Computed values

* Rh2Ni3 in R-3m: DFT-r2SCAN lattice constant a 2.603 Å, lattice constant c 31.05 Å, density 10.44 g/cm³, mean distance to the nearest neighbour 2.533 Å, shortest distance between two atoms 2.461 Å